Calculated properties

erbium-doped ZrO₂ in the polar Pca2_1 phase, Er on 6.25% of cation sites with compensating V_O on 1.56% of O sites ((111) film at 0% biaxial strain, one quasi-random Zr30Er2O63 cell, uniform polarization reversal with the polar and spacer layers swapping roles) was studied in r2SCAN+rVV10 (remark: not checked against measurements), where its switching barrier equals 33.1 meV per formula unit, its energy of the reversed state relative to the start, with the dopants left in place equals 14.9 meV per formula unit, its spontaneous polarization (half the charge switched along c) equals 48.0 μC/cm² and its spontaneous polarization (normal to the film) equals 27.9 μC/cm². wurtzite AlN co-doped with Mg (16.7% of cation sites) and Zr (16.7% of cation sites) ((0001) film at +2% biaxial strain, one quasi-random Al32Mg8Zr8N48 cell, uniform polarization reversal through the layered hexagonal structure) was studied in DFT-LDA (remark: not checked against measurements), where its switching barrier equals 104.3 meV per formula unit, its energy of the reversed state relative to the start, with the dopants left in place equals -6.7 meV per formula unit and its spontaneous polarization (half the charge switched along c) equals 99.2 μC/cm². polar orthorhombic (Pca21) Hf0.5Zr0.5O2 with uncompensated vacancies on 1.56% of the O sites ((111) film at -2% biaxial strain, one quasi-random Hf16Zr16O63 cell, uniform polarization reversal with the polar and spacer layers swapping roles) was studied in DFT-LDA (remark: not checked against measurements), where its switching barrier equals 45.6 meV per formula unit, its energy of the reversed state relative to the start, with the dopants left in place equals 9.1 meV per formula unit and its spontaneous polarization (half the charge switched along c) equals 60.8 μC/cm². Si-substituted Pca2₁ Hf₀.₂₅Zr₀.₇₅O₂, 3.12% of cation sites (stress-free, one quasi-random Zr24Hf7SiO64 cell, lowest unconstrained path found for polarization reversal in 32 formula units) was studied in DFT-LDA (remark: not checked against measurements), where its switching barrier equals 12.2 meV per formula unit. Pca2₁ ZrO₂ ((011) film at +1% biaxial strain, uniform polarization reversal through the tetragonal structure) was studied in r2SCAN+rVV10 (remark: not checked against measurements), where its switching barrier equals 44.1 meV per formula unit, its spontaneous polarization (half the charge switched along c) equals 51.0 μC/cm² and its spontaneous polarization (normal to the film) equals 35.6 μC/cm². indium-doped ZrO₂ in the polar Pca2_1 phase, In on 6.25% of cation sites with compensating V_O on 1.56% of O sites ((111) film at +2% biaxial strain, one quasi-random Zr30In2O63 cell, lowest unconstrained path found for polarization reversal in 32 formula units) was studied in DFT-LDA (remark: not checked against measurements; its saddle is one of uniform reversal), where its switching barrier equals 11.7 meV per formula unit. Within DFT-LDA, Zn₀.₆₇Mg₀.₃₃O (wurtzite), Ga content 8.33% of cation sites, compensating cation vacancies 4.17% of cation sites (stress-free, one quasi-random Zn26Mg16Ga4O48 cell, lowest unconstrained path found for polarization reversal in 48 formula units) (remark: not checked against measurements) is found to have a switching barrier of 16.2 meV per formula unit. polar orthorhombic (Pca21) Hf0.5Zr0.5O2 with Sc on 12.5% of the cation sites and compensating vacancies on 3.12% of the O sites ((111) film at +2% biaxial strain, one quasi-random Hf14Zr14Sc4O62 cell, uniform polarization reversal through the tetragonal structure) was studied in r2SCAN+rVV10 (remark: not checked against measurements; the polar phase is strongly distorted), where its switching barrier equals 12.4 meV per formula unit, its energy of the reversed state relative to the start, with the dopants left in place equals 4.6 meV per formula unit, its spontaneous polarization (half the charge switched along c) equals 34.8 μC/cm² and its spontaneous polarization (normal to the film) equals 19.7 μC/cm². Within r2SCAN+rVV10, ZnO (wurtzite), Ca content 8.33% of cation sites ((0001) film at +3% biaxial strain, one quasi-random Zn44Ca4O48 cell, lowest unconstrained path found for polarization reversal in 48 formula units) (remark: not checked against measurements) is found to have a switching barrier of 40.9 meV per formula unit. wurtzite AlN co-doped with Zn (8.33% of cation sites) and Hf (8.33% of cation sites) ((0001) film at +2% biaxial strain, one quasi-random Al40Zn4Hf4N48 cell, lowest unconstrained path found for polarization reversal in 48 formula units) was studied in r2SCAN meta-GGA (remark: not checked against measurements), where its switching barrier equals 69.6 meV per formula unit. Within r2SCAN meta-GGA, wurtzite ZnO with Cd on 25% of the cation sites ((0001) film at 0% biaxial strain, one quasi-random Zn36Cd12O48 cell, uniform polarization reversal through the layered hexagonal structure) (remark: not checked against measurements) is found to have a switching barrier of 226.7 meV per formula unit, an energy of the reversed state relative to the start, with the dopants left in place of 0.8 meV per formula unit and a spontaneous polarization (half the charge switched along c) of 78.6 μC/cm². polar Pca2₁ ZrO₂ with cation-site fractions of 3.12% Si and 3.12% Ti (stress-free, one quasi-random Zr30SiTiO64 cell, uniform polarization reversal with oxygen crossing the cation planes, through Pbcm) was studied in r2SCAN+rVV10 (remark: not checked against measurements; the polar phase is strongly distorted), where its switching barrier equals 137.2 meV per formula unit, its energy of the reversed state relative to the start, with the dopants left in place equals 6.2 meV per formula unit and its spontaneous polarization (half the charge switched along c) equals 78.5 μC/cm².